Computed values

Sr3AgSbO6 [R-3c] by HSE06 hybrid DFT → theoretical VBM–CBM gap 3.50 eV
Li8Sb2S [Immm] by r2SCAN shifted to the HSE06 gap → n (E ∥ a, λ = 589 nm) 2.87, refractive index n_b at 589 nm 3.27, refractive index at 589 nm for light polarized along c 3.00
BaBiO3 [Pm-3m] by r2SCAN meta-GGA → ω_p 4.06 eV, root-mean-square Fermi velocity 8.10 ×10⁵ m/s, resistivity–mean free path product (ρλ) 26.1 ×10⁻¹⁶ Ω m²
Hf4Co5Zn [P4/mmm] by r2SCAN meta-GGA → formation energy -0.33 eV atom⁻¹
Nb6RuPd [I4/mmm] by r2SCAN meta-GGA → mean atomic volume 17.1 Å^3/atom
La2Cu4InSn3 [P-4m2] by r2SCAN meta-GGA → mean Bader basin volume V_Bader of La 23.4 Å3, mean Bader basin volume V_Bader of Cu 17.2 Å3, mean Bader basin volume V_Bader of In 22.6 Å3, mean Bader basin volume V_Bader of Sn 25.1 Å3
CaNi2Al5 [Immm] by r2SCAN meta-GGA → real part of the dielectric constant at a wavelength of 633 nm 1.1, imaginary dielectric function ε_2(633 nm) 19
Sc4Ga2S [C2/m] by r2SCAN meta-GGA → ω_p 2.81 eV, root-mean-square Fermi velocity 2.82 ×10⁵ m/s, resistivity–mean free path product (ρλ) 18.8 ×10⁻¹⁶ Ω m², smallest intraband plasma frequency 2.02 eV, Drude plasma energy (maximum over directions) 3.36 eV, ρλ product along the best axis 14.2 ×10⁻¹⁶ Ω m²
CoS [P63/m] by r2SCAN meta-GGA → B/G ratio 1.00, longitudinal elastic wave velocity (v_l) 3.82 km/s, shear-wave speed c_s 2.50 km/s, average speed of sound 2.74 km/s, characteristic Debye temperature Θ 308 K, minimum lattice thermal conductivity 0.70 W m⁻¹ K⁻¹
Mg2TiRh4Ge [P4/mmm] by r2SCAN meta-GGA → interband ε_2 averaged over 800–2500 nm 24
Mn2FeGaO6 [P1] by r2SCAN meta-GGA → mean Fe spin magnetic moment including the spin polarization it induces 4.76 Bohr magnetons
Ba4RhO [Cmcm] by r2SCAN meta-GGA → formation energy -0.96 eV atom⁻¹